Calculations on TiNbMo<sub>6</sub> (P4/mmm) (under +3% shear between [110] and [001]) with MACE-MPA-0 (machine-learned potential) yield an E<sub>strained</sub> − E<sub>unstrained</sub> of 3.067 meV/atom and a shear stress τ of 2.061 GPa.

Calculations on Ge<sub>3</sub>Si (P2<sub>1</sub>/m) ((001) plane strained biaxially by +2%) with LDA yield an E<sub>strained</sub> − E<sub>unstrained</sub> of 9.399 meV/atom and an average in-plane normal stress (+ tensile, − compressive) of 3.431 GPa.

Calculations on PbTi3O7 (P21/m) (+3% uniaxial strain along [010], other dimensions held) with GFN1-xTB (tight binding) yield an E<sub>strained</sub> − E<sub>unstrained</sub> of 7.173 meV/atom and a uniaxial stress (+ tensile, − compressive) of 6.744 GPa.

With SevenNet-l3i5 (machine-learned potential), we obtain for Pr<sub>2</sub>O<sub>2</sub>S (P-3m1) ((11-20) plane strained biaxially by +0.5%) an E<sub>strained</sub> − E<sub>unstrained</sub> of 0.503 meV/atom and an average in-plane normal stress (+ tensile, − compressive) of 0.829 GPa.

With r2SCAN+D3(BJ), we obtain for Ne (Im-3m) ((001) plane strained biaxially by +3%) an E<sub>strained</sub> − E<sub>unstrained</sub> of -0.170 meV/atom and an average in-plane normal stress (+ tensile, − compressive) of -0.027 GPa.

With LDA, we obtain for rutile MgF<sub>2</sub> (P4<sub>2</sub>/mnm) ((110) plane strained biaxially by +2%) an E<sub>strained</sub> − E<sub>unstrained</sub> of 7.048 meV/atom and an average in-plane normal stress (+ tensile, − compressive) of 4.935 GPa.

Calculations on FeCo<sub>5</sub>Ga<sub>4</sub> (P4/mmm) (+1.6% (100) biaxial strain, out-of-plane dimension fixed) with PBEsol (remark: doubtful) yield an E<sub>strained</sub> − E<sub>unstrained</sub> of 7.028 meV/atom.

With CHGNet 0.3.0 (machine-learned potential), we obtain for alpha-TiAu (+0.8% strain applied along the [001] axis) (remark: doubtful: it relaxed to a cell whose proportions differ from the given one's by over 8%) an E<sub>strained</sub> − E<sub>unstrained</sub> of 0.187 meV/atom and a uniaxial stress (+ tensile, − compressive) of 0.479 GPa.

Calculations on an ultrathin sheet of Nb<sub>2</sub>S<sub>3</sub>Te (uniaxial strain of -1.6% parallel to the shortest primitive vector) with PET-OMat-S (machine-learned potential) yield an E<sub>strained</sub> − E<sub>unstrained</sub> of 1.329 meV/atom and a σ<sub>2D</sub> (uniaxial, tensile positive) of -0.782 N/m.

With CHGNet 0.3.0 (machine-learned potential), we obtain for LuGa<sub>2</sub>Al<sub>2</sub> (I4/mmm) (+2% (001) biaxial strain, out-of-plane dimension fixed) an E<sub>strained</sub> − E<sub>unstrained</sub> of 6.440 meV/atom and an average in-plane normal stress (+ tensile, − compressive) of 2.742 GPa.

With HSE06, we obtain for Ge<sub>6</sub>SnSi<sub>3</sub>C<sub>6</sub> (Pm) ((001) plane strained biaxially by +2%) (remark: doubtful: two programs disagree under PBEsol) an E<sub>strained</sub> − E<sub>unstrained</sub> of 12.53 meV/atom.

Calculations on PdCo<sub>2</sub>Pt<sub>5</sub>Ni<sub>2</sub> (P2/m) (-1% strain applied along the [100] axis) with PET-OMat-S (machine-learned potential) yield an E<sub>strained</sub> − E<sub>unstrained</sub> of 1.015 meV/atom and a uniaxial stress (+ tensile, − compressive) of -2.360 GPa.

Calculations on Hf<sub>3</sub>ZrO<sub>8</sub> (P-4m2) ((110) plane strained biaxially by -2%) with MACE-MPA-0 (machine-learned potential) yield an E<sub>strained</sub> − E<sub>unstrained</sub> of 12.06 meV/atom and an average in-plane normal stress (+ tensile, − compressive) of -8.948 GPa.

Calculations on PtN2 (Pa-3) (-1.6% biaxial strain in the (001) plane) with PET-MAD-S 1.6 (machine-learned potential) yield an E<sub>strained</sub> − E<sub>unstrained</sub> of 12.04 meV/atom and an average in-plane normal stress (+ tensile, − compressive) of -13.37 GPa.

Calculations on Hg5SeTe4 (I-4m2) (+3.6% shear strain between [001] and [110]) with PBEsol yield an E<sub>strained</sub> − E<sub>unstrained</sub> of 2.646 meV/atom and a shear stress τ of 0.705 GPa.

With PBEsol, we obtain for NaGaCl<sub>3</sub>Br (Cm) (-3.6% strain applied along the [010] axis) an E<sub>strained</sub> − E<sub>unstrained</sub> of 2.085 meV/atom and a uniaxial stress (+ tensile, − compressive) of -0.374 GPa.

Calculations on Sr<sub>2</sub>Sc<sub>2</sub>O<sub>5</sub> (P4/mmm) ((100) plane strained biaxially by -0.75%) with MACE-MPA-0+D3(BJ) (machine-learned potential) yield an E<sub>strained</sub> − E<sub>unstrained</sub> of 0.371 meV/atom and an average in-plane normal stress (+ tensile, − compressive) of -0.602 GPa.

Calculations on Fe3CoPtNi7 (Pmmm) (+0.5% biaxial strain in the (001) plane) with EAM (force field) yield an E<sub>strained</sub> − E<sub>unstrained</sub> of 0.227 meV/atom and an average in-plane normal stress (+ tensile, − compressive) of 0.644 GPa.

Calculations on PtAgF<sub>6</sub> (R-3) (+3% strain applied along the [1-100] axis) with PET-MAD-S 1.6 (machine-learned potential) yield an E<sub>strained</sub> − E<sub>unstrained</sub> of -0.089 meV/atom and a uniaxial stress (+ tensile, − compressive) of 0.338 GPa.

With PET-MAD-S 1.6 (machine-learned potential), we obtain for Ir<sub>2</sub>Ni<sub>2</sub>Ge<sub>3</sub>Si (Pm) ((010) plane strained biaxially by +1.5%) an E<sub>strained</sub> − E<sub>unstrained</sub> of 4.588 meV/atom and an average in-plane normal stress (+ tensile, − compressive) of 3.472 GPa.

With PET-OMAD-S (machine-learned potential), we obtain for LaTaN<sub>2</sub>O (Fmmm) ((100) plane strained biaxially by +1.5%) an E<sub>strained</sub> − E<sub>unstrained</sub> of 7.956 meV/atom and an average in-plane normal stress (+ tensile, − compressive) of 6.320 GPa.

With r2SCAN+D3(BJ), we obtain for MgIn<sub>2</sub>S<sub>4</sub> (P6<sub>3</sub>mc) (+0.5% strain applied along the [1-100] axis) an E<sub>strained</sub> − E<sub>unstrained</sub> of 0.104 meV/atom and a uniaxial stress (+ tensile, − compressive) of 0.292 GPa.

Calculations on γ′-TaCo<sub>3</sub> (+3% axial strain along [111] at fixed cross-section) with EAM (force field) yield an E<sub>strained</sub> − E<sub>unstrained</sub> of 12.55 meV/atom and a uniaxial stress (+ tensile, − compressive) of 10.62 GPa.

Calculations on Zr<sub>4</sub>In<sub>2</sub>AlGa (Cmmm) ((001) plane strained biaxially by -1%) with HSE06 yield an E<sub>strained</sub> − E<sub>unstrained</sub> of 3.004 meV/atom and an average in-plane normal stress (+ tensile, − compressive) of -2.339 GPa.

With r2SCAN+rVV10, we obtain for HfPd2Se6 (C2/m) (+1% biaxial strain in the (010) plane) an E<sub>strained</sub> − E<sub>unstrained</sub> of 0.978 meV/atom and an average in-plane normal stress (+ tensile, − compressive) of 0.679 GPa.

With r2SCAN-L, we obtain for Ru2Al3 (I4/mmm) (+0.75% uniaxial strain along [100]) an E<sub>strained</sub> − E<sub>unstrained</sub> of 0.709 meV/atom and a uniaxial stress (+ tensile, − compressive) of 1.974 GPa.

Calculations on Ti<sub>2</sub>W<sub>5</sub> (Fmmm) ((001) plane strained biaxially by -2.25%) with EAM (force field) yield an E<sub>strained</sub> − E<sub>unstrained</sub> of 25.40 meV/atom and an average in-plane normal stress (+ tensile, − compressive) of -11.55 GPa.

With r2SCAN, we obtain for In<sub>2</sub>AgAu<sub>3</sub>Sn<sub>3</sub> (P3m1) (under +2.25% shear between [11-20] and [0001]) an E<sub>strained</sub> − E<sub>unstrained</sub> of 0.377 meV/atom and a shear stress τ of 0.300 GPa.

With r2SCAN, we obtain for In<sub>5</sub>GaAs<sub>3</sub>Sb<sub>3</sub> (Pmm2) ((100) plane strained biaxially by +0.75%) an E<sub>strained</sub> − E<sub>unstrained</sub> of 1.079 meV/atom and an average in-plane normal stress (+ tensile, − compressive) of 0.767 GPa.

Calculations on orthorhombic tridymite (SiO<sub>2</sub>) (C222<sub>1</sub>) (+1% strain applied along the [100] axis) with MS-B86bl yield an E<sub>strained</sub> − E<sub>unstrained</sub> of 0.157 meV/atom and a uniaxial stress (+ tensile, − compressive) of 0.633 GPa.

Calculations on NbW<sub>2</sub>AgAl<sub>5</sub> (C2) ((100) plane strained biaxially by -1%) with MACE-MPA-0 (machine-learned potential) yield an E<sub>strained</sub> − E<sub>unstrained</sub> of 0.332 meV/atom and an average in-plane normal stress (+ tensile, − compressive) of -0.825 GPa.

With SevenNet-l3i5+D3(BJ) (machine-learned potential), we obtain for Cd<sub>3</sub>SSe<sub>2</sub> (P3m1) (+3.6% strain applied along the [0001] axis) an E<sub>strained</sub> − E<sub>unstrained</sub> of 6.196 meV/atom and a uniaxial stress (+ tensile, − compressive) of 2.079 GPa.